Sr2ScPt3Ge4 [P-4m2] by r2SCAN meta-GGA => unscreened plasma energy of free electrons 4.02 eV, least unscreened plasma energy over polarisations 2.85 eV, lowest plasmon 13.68 eV, plasmonic quality −ε1/ε2 at 633 nm 0.00, sunlight absorbed by an opaque piece 44 %, daylight through a 10 nm film 29 %
ScAg2 [I4/mmm] by r2SCAN meta-GGA => unscreened plasma energy of free electrons 4.42 eV, least unscreened plasma energy over polarisations 4.13 eV, lowest plasmon 10.46 eV, sunlight absorbed by an opaque piece 49 %, daylight through a 10 nm film 25 %, width of hyperbolic range 0.00 eV
Sr3Ni2 [Cmmm] by r2SCAN meta-GGA => unscreened plasma energy of free electrons 2.61 eV, least unscreened plasma energy over polarisations 2.20 eV, lowest plasmon 6.11 eV, plasmonic quality −ε1/ε2 at 633 nm 0.10, sunlight absorbed by an opaque piece 46 %, daylight through a 10 nm film 36 %
Zr7Ru3 [P63mc] by r2SCAN meta-GGA => unscreened plasma energy of free electrons 1.97 eV, lowest plasmon 16.75 eV, sunlight absorbed by an opaque piece 37 %, daylight through a 10 nm film 15 %, width of hyperbolic range 0.00 eV, mean interband ε2 from 800 to 2500 nm 57
TaRu4Ga3 [I4/mmm] by r2SCAN meta-GGA => unscreened plasma energy of free electrons 4.77 eV, least unscreened plasma energy over polarisations 4.33 eV, lowest plasmon 21.98 eV, sunlight absorbed by an opaque piece 51 %, daylight through a 10 nm film 27 %, width of hyperbolic range 0.00 eV
AlTi3N2 MAX phase by r2SCAN meta-GGA => unscreened plasma energy of free electrons 2.72 eV, least unscreened plasma energy over polarisations 2.45 eV, lowest plasmon 15.86 eV, plasmonic quality −ε1/ε2 at 633 nm 0.09, sunlight absorbed by an opaque piece 41 %, daylight through a 10 nm film 21 %
Y2RuGa6 [P-3m1] by r2SCAN meta-GGA => unscreened plasma energy of free electrons 3.55 eV, least unscreened plasma energy over polarisations 3.30 eV, lowest plasmon 14.59 eV, sunlight absorbed by an opaque piece 40 %, daylight through a 10 nm film 20 %, width of hyperbolic range 0.00 eV
Ca5Bi3O [I4/mcm] by r²SCAN+rVV10 => unscreened plasma energy of free electrons 2.24 eV, least unscreened plasma energy over polarisations 0.30 eV, lowest plasmon 0.86 eV, width of clear window above plasmon 0.00 eV, sunlight absorbed by an opaque piece 66 %, daylight through a 10 nm film 54 %
Sr2MgAu3As4 [P-4m2] by r2SCAN meta-GGA => unscreened plasma energy of free electrons 3.96 eV, least unscreened plasma energy over polarisations 1.57 eV, lowest plasmon 12.96 eV, sunlight absorbed by an opaque piece 55 %, daylight through a 10 nm film 37 %, width of hyperbolic range 0.71 eV
Sc2WRh9 [P4/mmm] by r2SCAN meta-GGA => unscreened plasma energy of free electrons 4.88 eV, least unscreened plasma energy over polarisations 4.53 eV, lowest plasmon 9.75 eV, plasmonic quality −ε1/ε2 at 633 nm 0.24, sunlight absorbed by an opaque piece 33 %, daylight through a 10 nm film 14 %
Ca3AgIn3Si2 [P-62m] by r2SCAN meta-GGA => unscreened plasma energy of free electrons 3.04 eV, least unscreened plasma energy over polarisations 2.97 eV, lowest plasmon 12.28 eV, sunlight absorbed by an opaque piece 43 %, daylight through a 10 nm film 15 %, width of hyperbolic range 0.00 eV
ZrTa4Mn5 [P4/mmm] by r2SCAN meta-GGA => unscreened plasma energy of free electrons 4.25 eV, least unscreened plasma energy over polarisations 3.54 eV, lowest plasmon 21.05 eV, sunlight absorbed by an opaque piece 44 %, daylight through a 10 nm film 11 %, width of hyperbolic range 0.00 eV
Ca4MgAu [C2/c] by r2SCAN meta-GGA => unscreened plasma energy of free electrons 3.25 eV, least unscreened plasma energy over polarisations 3.02 eV, lowest plasmon 4.39 eV, width of clear window above plasmon 0.00 eV, plasmonic quality −ε1/ε2 at 633 nm 1.8, sunlight absorbed by an opaque piece 24 %
Ca2Pd6InB [C2/m] by r2SCAN meta-GGA => unscreened plasma energy of free electrons 4.02 eV, least unscreened plasma energy over polarisations 3.54 eV, lowest plasmon 9.95 eV, plasmonic quality −ε1/ε2 at 633 nm 0.10, sunlight absorbed by an opaque piece 42 %, daylight through a 10 nm film 26 %
RhIrAl4 [C2/m] by r2SCAN meta-GGA => unscreened plasma energy of free electrons 4.63 eV, least unscreened plasma energy over polarisations 2.86 eV, lowest plasmon 19.74 eV, sunlight absorbed by an opaque piece 55 %, daylight through a 10 nm film 29 %, width of hyperbolic range 0.42 eV
Sc4Mg3Zr [P4/mmm] by r2SCAN meta-GGA => unscreened plasma energy of free electrons 3.10 eV, least unscreened plasma energy over polarisations 1.84 eV, lowest plasmon 12.87 eV, plasmonic quality −ε1/ε2 at 633 nm 0.35, sunlight absorbed by an opaque piece 39 %, daylight through a 10 nm film 31 %
L12 Hf3Al by r2SCAN meta-GGA => unscreened plasma energy of free electrons 3.63 eV, lowest plasmon 16.87 eV, sunlight absorbed by an opaque piece 38 %, daylight through a 10 nm film 16 %, mean interband ε2 from 800 to 2500 nm 49
ScHf2InC [P4/mmm] by r2SCAN meta-GGA => unscreened plasma energy of free electrons 3.76 eV, least unscreened plasma energy over polarisations 3.68 eV, lowest plasmon 0.78 eV, width of clear window above plasmon 0.00 eV, sunlight absorbed by an opaque piece 54 %, daylight through a 10 nm film 20 %
Mo3Rh5 [Cmmm] by r2SCAN meta-GGA => unscreened plasma energy of free electrons 4.95 eV, least unscreened plasma energy over polarisations 4.81 eV, lowest plasmon 9.86 eV, plasmonic quality −ε1/ε2 at 633 nm 0.29, sunlight absorbed by an opaque piece 28 %, daylight through a 10 nm film 9 %
Y6As3PSe2 [C2/m] by r2SCAN meta-GGA => unscreened plasma energy of free electrons 4.14 eV, least unscreened plasma energy over polarisations 4.00 eV, lowest plasmon 1.39 eV, width of clear window above plasmon 0.35 eV, sunlight absorbed by an opaque piece 60 %, daylight through a 10 nm film 60 %
SrPd4Si12 [Im-3] by r2SCAN meta-GGA => unscreened plasma energy of free electrons 3.96 eV, lowest plasmon 16.98 eV, sunlight absorbed by an opaque piece 36 %, daylight through a 10 nm film 22 %, mean interband ε2 from 800 to 2500 nm 53
Y2RuGa [P4/mmm] by r2SCAN meta-GGA => unscreened plasma energy of free electrons 4.57 eV, lowest plasmon 12.07 eV, sunlight absorbed by an opaque piece 45 %, daylight through a 10 nm film 28 %, width of hyperbolic range 0.00 eV, mean interband ε2 from 800 to 2500 nm 31
Sr2Pt3SnGe4 [P-4m2] by r2SCAN meta-GGA => unscreened plasma energy of free electrons 4.34 eV, least unscreened plasma energy over polarisations 2.66 eV, lowest plasmon 13.68 eV, plasmonic quality −ε1/ε2 at 633 nm 0.17, sunlight absorbed by an opaque piece 41 %, daylight through a 10 nm film 30 %
SrCaIrZn [R3m] by r²SCAN+rVV10 => unscreened plasma energy of free electrons 3.98 eV, lowest plasmon 6.77 eV, plasmonic quality −ε1/ε2 at 633 nm 0.30, sunlight absorbed by an opaque piece 45 %, daylight through a 10 nm film 35 %, width of hyperbolic range 0.00 eV
Zr3Pd2Al7 [R-3m] by r2SCAN meta-GGA => unscreened plasma energy of free electrons 3.15 eV, least unscreened plasma energy over polarisations 2.87 eV, lowest plasmon 16.53 eV, sunlight absorbed by an opaque piece 45 %, daylight through a 10 nm film 21 %, width of hyperbolic range 0.00 eV
YCo2Si2 [I4/mmm] by r2SCAN meta-GGA => unscreened plasma energy of free electrons 4.08 eV, least unscreened plasma energy over polarisations 3.45 eV, lowest plasmon 17.42 eV, plasmonic quality −ε1/ε2 at 633 nm 0.19, sunlight absorbed by an opaque piece 45 %, daylight through a 10 nm film 40 %
Y3CuZn3 [C2/m] by r2SCAN meta-GGA => unscreened plasma energy of free electrons 2.51 eV, least unscreened plasma energy over polarisations 1.97 eV, lowest plasmon 12.74 eV, plasmonic quality −ε1/ε2 at 633 nm 0.52, sunlight absorbed by an opaque piece 38 %, daylight through a 10 nm film 34 %
Y3CoC4 [P-1] by r2SCAN meta-GGA => unscreened plasma energy of free electrons 2.89 eV, least unscreened plasma energy over polarisations 2.06 eV, lowest plasmon 14.16 eV, plasmonic quality −ε1/ε2 at 633 nm 0.18, sunlight absorbed by an opaque piece 50 %, daylight through a 10 nm film 36 %
La2Pd4AlSn3 [P-4m2] by r2SCAN meta-GGA => unscreened plasma energy of free electrons 4.31 eV, least unscreened plasma energy over polarisations 3.45 eV, lowest plasmon 12.56 eV, plasmonic quality −ε1/ε2 at 633 nm 0.23, sunlight absorbed by an opaque piece 41 %, daylight through a 10 nm film 38 %
LaAgAl2Si [Imm2] by r2SCAN meta-GGA => unscreened plasma energy of free electrons 2.87 eV, least unscreened plasma energy over polarisations 2.75 eV, lowest plasmon 14.00 eV, sunlight absorbed by an opaque piece 43 %, daylight through a 10 nm film 22 %, width of hyperbolic range 0.00 eV
URe2 [Cmcm] by r2SCAN meta-GGA => unscreened plasma energy of free electrons 3.12 eV, least unscreened plasma energy over polarisations 2.78 eV, lowest plasmon 17.46 eV, plasmonic quality −ε1/ε2 at 633 nm 0.07, sunlight absorbed by an opaque piece 33 %, daylight through a 10 nm film 11 %
Y5Ir2Au [I4/mcm] by r2SCAN meta-GGA => unscreened plasma energy of free electrons 2.21 eV, least unscreened plasma energy over polarisations 1.83 eV, lowest plasmon 12.50 eV, plasmonic quality −ε1/ε2 at 633 nm 0.17, sunlight absorbed by an opaque piece 41 %, daylight through a 10 nm film 26 %